DFT results

[PBEsol] RbMg4Bi3 [P4/mmm]: hole conductivity effective mass (directional harmonic mean) = 0.352 mₑ
[PBEsol] chalcopyrite copper aluminum diselenide, +1.5% biaxial strain parallel to (100): hole conductivity effective mass (directional harmonic mean) = 0.328 mₑ, E_strain = 2.405 meV atom⁻¹, mean in-plane normal stress in the tension-positive convention = 1.217 GPa
[vdW-DF] Ga6Al2Se5S3 [P3m1]: hole conductivity effective mass (directional harmonic mean) = 0.666 mₑ
[r²SCAN] BeCd2SeTe2 [Imm2, #44] (remark: doubtful): hole conductivity effective mass (directional harmonic mean) = 0.283 mₑ
[AK13] Al4As4B3P3 [R3m, #160], +1.5% strain along the [0001] axis, no transverse cell relaxation: hole conductivity effective mass (directional harmonic mean) = 0.356 mₑ
[TM] Br6CsI [C2/m, #12] (remark: doubtful): hole conductivity effective mass (directional harmonic mean) = 0.510 mₑ
[PBEsol] Ti3SnO8 [P2], +0.75% uniaxial strain along [100]: hole conductivity effective mass (directional harmonic mean) = 2.025 mₑ, E_strain = 0.293 meV atom⁻¹, σ_uniaxial (tensile > 0) = 1.351 GPa
[r²SCAN+rVV10] F2H2OV2 [C2/c, #15], +3.6% [010]/[001] shear strain (remark: doubtful): hole conductivity effective mass (directional harmonic mean) = 4.512 mₑ
[HSE06] GeLiNaO6Te [R3, #146], -1% biaxial strain parallel to (0001) (remark: doubtful): hole conductivity effective mass (directional harmonic mean) = 4.858 mₑ
[r²SCAN] HfGeO4 [I-4m2]: hole conductivity effective mass (directional harmonic mean) = 3.414 mₑ
[r²SCAN+rVV10] C4H5N3O2 [P1, #1], +3% uniaxial deformation along [100]: hole conductivity effective mass (directional harmonic mean) = 1.348 mₑ
[r²SCAN] AlCdNO [Pmc2_1, #26]: hole conductivity effective mass (directional harmonic mean) = 1.069 mₑ
[r²SCAN+D3(BJ)] C18H18Br2N2O2 [P-1, #2], pressurized to 2 GPa: hole conductivity effective mass (directional harmonic mean) = 1.965 mₑ
[r²SCAN] Ag2MgSe4Sn [I-42m, #121]: hole conductivity effective mass (directional harmonic mean) = 0.232 mₑ
[HSE06+D3] C34H44 [P-1, #2], pressurized to 4.5 GPa (remark: doubtful): hole conductivity effective mass (directional harmonic mean) = 3.471 mₑ
[LAK] lutetium tantalate [Cmc2_1, #36], +1% uniaxial deformation along [001]: hole conductivity effective mass (directional harmonic mean) = 1.919 mₑ
[r²SCAN] LiO2Y [P6_3/mmc, #194]: hole conductivity effective mass (directional harmonic mean) = 1.393 mₑ, median optical excitation energy = 9.247 eV
[r²SCAN] wurtzite gallium phosphide, +1.12% [1-100]/[11-20] shear strain: hole conductivity effective mass (directional harmonic mean) = 0.295 mₑ, E_strain = 0.460 meV atom⁻¹, shear stress = 0.665 GPa [experimental value: unstrained GaP (cubic, F-43m): hole mass 0.6 m_e]
[r²SCAN+D3(BJ)] C22H25Br2NO2S2Ge [P-1]: hole conductivity effective mass (directional harmonic mean) = 3.523 mₑ
[LDA] C10H5ClF2P2OS [P-1] (remark: doubtful): hole conductivity effective mass (directional harmonic mean) = 3.057 mₑ
[r²SCAN+D3(BJ)] C6H12 [P2_1/c, #14], pressurized to 3 GPa (remark: doubtful): hole conductivity effective mass (directional harmonic mean) = 1.904 mₑ
[GLLB-SC] PdS6Ti2 [P-1, #2] (remark: doubtful): hole conductivity effective mass (directional harmonic mean) = 1.069 mₑ
[SOGGA11] tungsten trioxide [P-42_1m, #113], -1.6% uniaxial deformation along [001] (remark: doubtful): hole conductivity effective mass (directional harmonic mean) = 1.799 mₑ
[HSE06] C2CsPdRb [P3m1, #156] (remark: doubtful): hole conductivity effective mass (directional harmonic mean) = 0.681 mₑ
[mBEEF] CaAl2S4 [I4/m] (remark: doubtful): hole conductivity effective mass (directional harmonic mean) = 1.428 mₑ
[N12] O4Sn3Zn [P4mm, #99]: hole conductivity effective mass (directional harmonic mean) = 1.278 mₑ
[HSE06] cobalt pyrovanadate [C2/c, #15]: hole conductivity effective mass (directional harmonic mean) = 2.796 mₑ, maximum local spin moment = 2.602 μB
[MS1] ullmannite-type BiIrSe, -0.8% uniaxial deformation along [111]: hole conductivity effective mass (directional harmonic mean) = 0.339 mₑ
[LDA+U] AlCu2GaSe2Te2 [C2, #5]: hole conductivity effective mass (directional harmonic mean) = 0.196 mₑ
[r²SCAN] Na2Se3Si [Cmc2_1, #36], -0.5% biaxial strain parallel to (001): hole conductivity effective mass (directional harmonic mean) = 1.050 mₑ, E_strain = 0.277 meV atom⁻¹, mean in-plane normal stress in the tension-positive convention = -0.328 GPa
[r²SCAN] As4Ga5InP2 [Pm, #6], +1.2% biaxial strain parallel to (001): hole conductivity effective mass (directional harmonic mean) = 0.158 mₑ, E_strain = 3.366 meV atom⁻¹, mean in-plane normal stress in the tension-positive convention = 1.932 GPa
[TASK] C6Ge6Si3Sn [Pm, #6], -1% biaxial strain parallel to (001) (remark: doubtful): hole conductivity effective mass (directional harmonic mean) = 0.457 mₑ